First-principles data

| formula | space group | case | theory | remark | defect formation energy [eV] |
|---|---|---|---|---|---|
| calcium nitride hydride | Fd-3m | neutral calcium-site vacancy, 32-atom host supercell, chemical potentials taken from the elemental phases | hybrid DFT (HSE06) | doubtful: it includes the strain energy of another functional's geometry | 4.79 |
| Cd5ZnS4Se2 | Pmm2 | neutral cadmium-site vacancy (next to 3 S and 1 Se), 24-atom host supercell, chemical potentials taken from the elemental phases | SevenNet-0 (machine-learned potential) | - | 3.36 |
| manganese disulfide | - | neutral manganese-site vacancy in a sheet, 36-atom supercell, Mn-rich conditions | hybrid DFT (HSE06) | doubtful: it includes the strain energy of another functional's geometry | 5.89 |
| TaMnB4 | P6/mmm | neutral boron-on-manganese antisite, 48-atom host supercell, chemical potentials taken from the elemental phases | DFT (r2SCAN) | - | 4.14 |
| Ca2Pt4AgGa3 | P-4m2 | neutral Ca interstitial, 40-atom cell, from the pure elements | DFT-PBEsol | - | 1.05 |
| LaTl2P2S7 | C2/m | neutral phosphorus-site vacancy (next to 4 S), 24-atom host supercell, chemical potentials taken from the elemental phases | DFT (r2SCAN) | - | 3.62 |
| MgScNb2N4 | P2/m | neutral Sc vacancy, 32-atom cell, from the pure elements | hybrid DFT (HSE06) | doubtful: it includes the strain energy of another functional's geometry | 4.20 |
| ZrIr2In | P4/mmm | neutral zirconium-site vacancy, 32-atom host supercell, chemical potentials taken from the elemental phases | PET-MAD-S 1.6 (machine-learned potential) | - | 3.46 |
| CsRbTe3 | Cc | neutral cesium-on-rubidium antisite, 30-atom host supercell, chemical potentials taken from the elemental phases | DFT-PBEsol | - | -0.11 |
| Ca2Ni3P4 | P-4m2 | neutral nickel-site vacancy (site 2 of 3), 36-atom host supercell, chemical potentials taken from the elemental phases | DFT (r2SCAN) | - | 1.20 |
| Mo3Si4 | I4/mmm | neutral molybdenum-on-silicon antisite (10-fold site), 35-atom supercell, Mo-rich conditions | PET-OMat-S (machine-learned potential) | - | 1.64 |
| Hf2Cu3Ga | Fmmm | neutral hafnium-on-copper antisite (site 2 of 2), 36-atom host supercell, chemical potentials taken from the elemental phases | N12 | doubtful: it includes the strain energy of another functional's geometry | 0.36 |